amorphous InGaZnO4 of low density (5.53 g/cm³), O atom (neighbours Ga at 1.84 Å (which has 4 O), Ga at 1.85 Å (4 O), Zn at 2.05 Å (5 O); 3.44 Å from the defect) at an O vacancy (charge 0; the missing O was bonded to 2 In and 1 Ga; nearest metals In at 1.5 Å, In at 2.0 Å, Ga at 2.9 Å, Ga at 3.2 Å and In at 3.2 Å)
functional: LAK ΔSCF on r2SCAN geometries
remark: not checked against measurements; a learned potential made the glass
XPS chemical shift ΔEb of the O 1s level relative to its mean in the defect-free film: -0.07 eV